Computed values

1. HfO₂ (amorphous, 6.7 surface F per nm²), surface Hf atom (bonded to 6 O, and to Cl of the adsorbate; 4.0 Å below the adsorbate-free surface's top heavy atom) beside intact adsorbed Cl2, coverage 0.84 per nm²: r2SCAN ΔSCF on r2SCAN+rVV10 geometries (remark: its lab check passed, but had no case like this; one small patch, and a learned potential made the glass; the surface is metastable, as it has a lower form; less sure for a transition metal in a compound) XPS chemical shift of Hf 4f7/2 from the substrate component 0.01 eV, initial-state component of the Hf 4f7/2 binding energy shift with respect to the substrate line -0.03 eV, core-hole screening contribution to the Hf 4f7/2 BE shift relative to the substrate signal 0.04 eV